| Compound | Symmetry | Case | Functional | Remark | Result |
|---|---|---|---|---|---|
| ordered Mg0.5Zn0.5O(11-20) | R3m | 9.8 Å thin film | PBE | - | valence band maximum below the vacuum level 5.55 eV |
| intermetallic MnFe2 | P-3m1 | - | SevenNet-l3i5 (machine-learned potential) | without LO-TO splitting | highest optical phonon frequency at Γ 244 cm⁻¹ |